Calculated properties

evGW0@r2SCAN gives AlNbO4 in P2/c a calculated band gap E_g of 5.26 eV.
r²SCAN predicts that FrAuSe in Cmcm has a calculated band gap E_g of 1.73 eV.
HISS predicts that HgZnPb2As4 in I-4 has a calculated band gap E_g of 0.00 eV.
LDA gives Pt5Pb in Cmmm (on the lattice of Pt5Ga) a calculated band gap E_g of 0.00 eV.